Simulation summary

According to DFT (PBEsol), calcium disilicide (CaSi2) (I4_1/amd, No. 141) has a bulk modulus of 66 GPa.